Task: estimate the SevenNet-l3i5 (machine-learned potential) result for ordered Hg$_{0.2}$Zn$_{0.8}$Se$_{0.6}$Te$_{0.4}$ in R3m (remark: without LO-TO splitting).
Answer: highest phonon wavenumber at q = 0 (without LO–TO splitting) 202 cm^-1